Simulation summary

crystal & symmetry & case & theory & remark & result \\
\hline
isolated neutral Ni–Ta atom pair & - & positive sign corresponds to δ+ on Ta, lowest electronic state obtained & scalar-relativistic r2SCAN & - & dipole moment with the atoms 0.35 Å apart -0.09 D; dipole moment with the atoms 0.4 Å apart 0.52 D; dipole moment with the atoms 0.45 Å apart 0.65 D; dipole moment with the atoms 0.5 Å apart 0.60 D; dipole moment with the atoms 0.6 Å apart 4.43 D; dipole moment with the atoms 0.7 Å apart 3.48 D \\
MoOCl4 adsorbed on Si-terminated tetragonal MoSi2(112) & - & - & optB88-vdW//rev-vdW-DF2 & the same calculation in rev-vdW-DF2 missed its lab check on binding energies; the surface itself rearranges & adsorption free energy in the harmonic approximation at 200 °C and 10 Pa -1.63 eV; adsorption free energy in the harmonic approximation at 300 °C and 10 Pa -1.36 eV; adsorption free energy in the harmonic approximation at 400 °C and 10 Pa -1.10 eV \\
α-BeO & - & vacancy–vacancy defect pair (VBe–VO), lowest-energy structure taken separately for each charge & DD-r2SCAN & not checked against measurements & V_rel (q = 0) 4.9 Å³; dE_f/dε for biaxial strain in the (001) plane, tension positive, q = 0 -126 meV/%; strain sensitivity of the defect formation energy under [100] uniaxial tensile stress, signed minimum over orientations (q = 0) -71 meV/%; strain sensitivity of the defect formation energy under [100] uniaxial tensile stress, signed maximum over orientations (q = 0) -36 meV/% \\
tetragonal SrTiO3(001) (clean, SrO-terminated) & - & etch step *OH + *OH → *O + H2O(g) (H2O forming from OH and a neighbouring OH; once the site has reacted with 2 HCl), 1.21 nm² surface cell & r2SCAN+rVV10 & the initial surface may have a lower form; the saddle covers only a later part of the step & ZPVE correction to the reaction barrier -0.11 eV \\
the gas-phase reaction Hf(CH3O)(MeCp)2(CH3) + cyclo[CH2SiH2CH2SiH2] → Hf(CH2SiH2CH2SiH2CH3)(CH3O)(MeCp)2 & - & second reactant: a molecular model of a carbosilane ring of two Si; surface modeled: a low-k organosilicate & PW6B95-D3(BJ)//ωB97X-D3(BJ) & not checked against measurements & enthalpy of reaction at 298 K -108.1 kJ mol⁻¹ \\
bare (0001)-oriented cobalt surface & - & F atom (bonded to 3 Co of the surface) of reacted MoF6 (split into F5Mo (on Co) and F (on Co)), surface coverage 1.19 nm⁻² & RPBE ΔSCF on r2SCAN+rVV10 geometries & its lab check passed, but had no case like this; other products may be lower & Fermi-referenced F 1s XPS binding energy calibrated to a single measured peak 683.59 eV \\
TiN(100) (clean surface) & - & reaction PhSH → SH* + C6H5* (PhSH = benzenethiol), 1.16 nm² supercell & r2SCAN+rVV10 & - & C–S separation at the saddle point for the bond that breaks 2.26 Å; lower bound on the imaginary frequency along the reaction coordinate at the transition state 228 cm^-1 \\
amorphous 3:1:1 indium-gallium-zinc oxide & - & In atom (bonded to 5 O at 2.06 to 2.34 Å), non-defective cell, melt-quench realization 4 & LAK on r2SCAN geometries & such values missed their lab check, which had only other elements; a learned potential made the glass & quadrupole coupling constant C_Q of ¹¹⁵In 198 MHz \\
the gas-phase dissociation TeCl(NEtMe) → Te(NEtMe) + Cl & - & - & CCSD(T)//ωB97X-D3(BJ) & not checked against measurements & bond dissociation energy D_0 2.73 eV \\
bare a-InGaZnO4 & - & reaction BCl3 → BCl2* + Cl* (dissociative adsorption), 1.16 nm² supercell & r2SCAN+rVV10 & not checked against measurements; one patch of a glass that a learned potential made & energy of reaction from isolated reactants to product -3.19 eV; reaction energy (from the separated reactants to the product, at the best site found) -3.31 eV \\
one fluorine atom introduced into the amorphous Mo2C structure & - & averaged over structural models, ZPE neglected & DFT (r2SCAN) & not checked against measurements; a most stable site has a host atom moved to another place, and a lower one may have been missed; an unconverged hop may be higher; a site's energy may be too low, if the glass itself settled; for H in metallic glasses such barriers are mostly above the measured ones; a learned potential made the glass & activation energy of the diffusion coefficient 2.15 eV \\
Rh & Fm-3m & random distribution of Al on the Rh sublattice, 2.9 defects per 100 lattice sites & DFT (PBEsol) & - & shortest Al–Al distance 2.80 Å; shortest Al–Rh distance 2.61 Å; shortest Rh–Rh distance 2.63 Å \\
RhCl3 + Al(C2H5)3 → Rh(C2H5)Cl2 + Al(C2H5)2Cl (gas-phase ligand exchange) & - & - & PW6B95-D3(BJ)//ωB97X-D3(BJ) & not checked against measurements; a ground state's spin is unsure & singlet TS enthalpy at 298 K with respect to the isolated reactants (step 2 of 2) -246.0 kJ mol⁻¹ \\
a free-standing (011) film of 3 cation layers cut from non-polar orthorhombic (Pbcn) ZrO2 & - & indexed on a 5.0 × 5.6 × 5.2 Å cell, bare & one-shot HSE06 on r2SCAN+rVV10 orbitals and geometries & not checked against measurements; the Pbcn crystal isn't quite a minimum; the film left that phase as it relaxed, and what it became depends on the search & slab energy in excess of the bulk crystal divided by the total area of both surfaces 1.291 J/m^2; ΔE vs. bulk monoclinic (P21/c) 1141.0 meV per cation \\
hydrogenated amorphous silicon carbide (SiC:H) with 42% H (modelled as Si40C44H60) & - & reaction Si-CH3 + NH3 → Si-NH2 + CH4 of one molecule with one Si-CH3 bond, at one 1.89 Å bond picked as typical, with the attacked Si bonded to 4 C, and the leaving C to 3 H and 1 Si at angles of 104°, 109° and 122° to the bond & rev-vdW-DF2 on r2SCAN+rVV10 geometries & not checked against measurements; the glass is a bond-switching model & pre-reactive complex energy relative to the separated reactants (free molecule and empty glass) -0.30 eV \\
gas-phase reaction Ru(C6H6) + Si(OH)4 → RuH(OSi(OH)3)(C6H6) & - & second reactant: a molecular model of a silanol, in a model with no Si-H; surface modeled: silica & ωB97M-V//ωB97X-D3(BJ) (ωB97X-V for some structures) & not checked against measurements; another of the model's groups binds in the highest saddle, which may lie too low & transition-state enthalpy relative to the separated reactants at 298 K for the triplet pathway 29.9 kJ mol⁻¹ \\
the reaction NH3* → NH2* + H* on Mo(110) precovered with 1.1 PhEt per nm² & - & 1.75 nm² cell, PhEt: ethylbenzene & harmonic transition-state theory on optB88-vdW//rev-vdW-DF2 & the same calculation in rev-vdW-DF2 missed its lab check on clean surfaces' barriers & log₁₀ of the forward rate constant k_f (s⁻¹) at 200 °C 5.2; log₁₀ of the forward rate constant k_f (s⁻¹) at 300 °C 6.4; log₁₀ of the forward rate constant k_f (s⁻¹) at 400 °C 7.3; log₁₀(k_−1/s⁻¹), reverse step, per site with θ = 1 for each reacting adsorbate, T = 300 °C -1.2 \\
amorphous Ta2O5 surface bearing 4.7 OH groups per nm² & - & reaction O-H* + Ru(dmpd)2 → O-Ru(dmpd)* + Hdmpd (Ru(dmpd)2 = bis(2,4-dimethylpentadienyl)ruthenium), 10 Pa gas pressure, 1.27 nm² cell & transition-state theory on HSE06-D3(BJ)//r2SCAN+rVV10 & r2SCAN+rVV10 missed its lab check on sticking probabilities; a higher saddle may lie on the way; an upper limit; one patch of a glass that a learned potential made; the slab has a lower form & log10 of the net rate per site in s⁻¹ at 150 °C, ignoring competing reactions 2.6; log10 of the net rate per site in s⁻¹ at 250 °C, ignoring competing reactions 4.1; log10 of the net rate per site in s⁻¹ at 350 °C, ignoring competing reactions 4.1; log10 of the net rate per site in s⁻¹ at 450 °C, ignoring competing reactions 4.0 \\
amorphous SiO2 slab bearing 4.1 OH per square nanometer of surface & - & band of the rock of CH3 bonded to C (mixed with the C-C stretch of CH3 bonded to C; the higher in wavenumber of 2 such; 2 modes per cell) at the reacting site after the step O-H* + O-Hf(NEtMe)3* → (O)2Hf(NEtMe)2* + HNEtMe (earlier: Hf(NEtMe)4 binds at O-H and loses NEtMe as HNEtMe), cell area 1.5 nm² & rev-vdW-DF2 & such values missed their lab check in r2SCAN+rVV10; one small patch, and a learned potential made the glass; the product may have lower forms & intensity-weighted centroid of the harmonic frequencies 1044 cm^-1 \\
TiCl4 on the chlorinated monoclinic HfO2 (-111) surface (Cl: 2.3 terminal, 6.9 bridging per nm²) & - & 0.76 intact molecules per nm² & r2SCAN+rVV10 & - & shortest non-bonded adsorbate Cl to surface Cl distance 3.49 Å; maximum change in Ti–Cl bond length upon adsorption 0.005 Å \\
amorphous 1:3:6 indium-gallium-zinc oxide & - & O atom (bonded to 1 In, 1 Ga and 2 Zn; to 1 In, 1 Ga and 1 Zn without the defect; 3.15 Å from the defect) at an O vacancy (charge 0; the missing O was bonded to 1 In, 1 Ga and 2 Zn; nearest metals Ga at 1.7 Å, Zn at 1.7 Å, Zn at 1.9 Å, In at 2.8 Å and Ga at 3.5 Å) & DFT (r2SCAN) & such values missed their lab check; a learned potential made the glass & ¹⁷O quadrupole coupling constant (C_Q) 3.46 MHz; quadrupolar asymmetry 0.25 \\
hafnon (HfSiO4) & - & Al-on-Si substitution (AlSi), charge 0, spin 1/2, about Cs symmetry, nucleus: Hf with 8 O at 2.09 to 2.35 Å, 2.35 Å from the atom with the most spin & r2SCAN on HSE06 geometries & a lower, rearranged state exists & Voronoi spin population of the atom -0.009 electrons \\
NH3 adsorbed on Ir(111) precovered with 1.9 acac per nm² & - & 1.61 nm² cell, acac: acetylacetonate & RPBE//rev-vdW-DF2 & the same calculation in rev-vdW-DF2 missed its lab check on clean surfaces & energy of adsorption (negative = exothermic) -0.59 eV \\
a free-standing (0001) film of 4 cation layers cut from wurtzite (P63mc) ZnO & - & 2×2 cell, with 1 × (O²⁻ added on the positive face and O²⁻ taken off on the negative face) per 36 Å² cell & r2SCAN+rVV10 & not checked against measurements & average M–O_3c bond length on the positive polar face 1.98 Å; average net atomic charge (Bader) of oxygen with 3 cation neighbors at the polarization's positive face -1.18 e; average M–O_4c bond length on the positive polar face 1.99 Å; average net atomic charge (Bader) of oxygen with 4 cation neighbors at the polarization's positive face -1.26 e \\